Computed values

formula & symmetry & theory & plasma frequency [eV] & rms Fermi velocity [×10⁵ m/s] & resistivity times mean free path [×10⁻¹⁶ Ω m²] & lowest plasma frequency [eV] & highest plasma frequency [eV] & resistivity times mean free path along best axis [×10⁻¹⁶ Ω m²] \\
\hline
SrLaPd2 & Amm2 & r²SCAN & 3.95 & 5.09 & 16.6 & 3.40 & 4.38 & 13.9 \\
Ca3AuAl3Sn2 & P-62m & r²SCAN & 2.31 & 5.40 & 50.9 & 2.22 & 2.36 & 50.9 \\
BaIn3 & P63/mmc & r²SCAN & 3.86 & 5.85 & 20.5 & 3.01 & 5.15 & 12.6 \\
Y8S11 & Cmcm & r²SCAN & 2.14 & 5.52 & 65.0 & 0.73 & 3.38 & 26.4 \\
HfTi2S & Cmcm & r²SCAN & 2.62 & 2.69 & 20.5 & 2.44 & 2.81 & 18.8 \\
Sc11Ni4Zn9 & Cmmm & r²SCAN & 2.82 & 2.98 & 20.7 & 1.64 & 4.17 & 10.8 \\
Ta3Mo3B4 & Amm2 & r²SCAN & 4.24 & 4.88 & 14.0 & 3.94 & 4.49 & 12.6 \\
NiFe2Te2 & Ibam & r2SCAN+rVV10 & 0.28 & 1.11 & 794 & 0.13 & 0.35 & 520 \\
Pd6AuBi & P4/mmm & r²SCAN & 3.93 & 3.61 & 13.6 & 3.85 & 3.97 & 13.2 \\
ZrWSi & Pnma & r²SCAN & 3.16 & 4.15 & 21.8 & 2.70 & 3.59 & 17.0 \\
PdCu2Zn2 & Immm & r²SCAN & 7.33 & 8.47 & 8.83 & 6.27 & 8.48 & 7.44 \\
B33 HfNi & Cmcm & r²SCAN & 3.89 & 4.13 & 14.3 & 3.59 & 4.32 & 11.7 \\
SrLaMg2 & P4/mmm & r²SCAN & 1.79 & 2.55 & 42.8 & 1.57 & 2.17 & 31.9 \\
VMnNi2 & P4/mmm & r²SCAN & 3.62 & 3.98 & 16.3 & 3.56 & 3.75 & 15.2 \\
LaZrIr & P4/nmm & r²SCAN & 4.47 & 4.15 & 11.0 & 4.29 & 4.79 & 10.1 \\
Ca2MgAg4Zn3 & P-4m2 & r²SCAN & 5.88 & 7.88 & 12.0 & 5.65 & 5.99 & 11.5 \\